DFT results

Mn<sub>6</sub>C<sub>2</sub>N (No. 162) by DFT-r2SCAN → magnetization M 1.7 μ_B/atom
La2Co2Zn15 (R-3m) by DFT-r2SCAN → magnetization M 0.0 μ_B/atom
RbCeHg2I8 (P-1) by r2SCAN+U → magnetization M 0.1 μ_B/atom
Sr<sub>2</sub>AgUS<sub>5</sub> (No. 36) by r2SCAN+rVV10 → magnetization M 0.0 μ_B/atom
Mn<sub>2</sub>VGe (No. 123) by DFT-r2SCAN → magnetization M 1.2 μ_B/atom
Y<sub>2</sub>CoPt<sub>3</sub>Ge<sub>4</sub> (No. 115) by DFT-r2SCAN → magnetization M 0.0 μ_B/atom
HfFe<sub>5</sub>B<sub>2</sub> (No. 71) by DFT-r2SCAN → magnetization M 1.4 μ_B/atom
C6H18N2O10Te2V2 (P21/c) by r2SCAN+U+rVV10 → magnetization M 0.0 μ_B/atom
Ca<sub>2</sub>YMg (No. 99) by DFT-r2SCAN → magnetization M 0.0 μ_B/atom
SrNi<sub>3</sub>Rh<sub>4</sub>O<sub>12</sub> (No. 204) by r2SCAN+U → magnetization M 0.1 μ_B/atom
MnPdAu<sub>2</sub> (No. 119) by DFT-r2SCAN → magnetization M 1.1 μ_B/atom
RuPd<sub>4</sub>Zn<sub>5</sub> (No. 47) by DFT-r2SCAN → magnetization M 0.0 μ_B/atom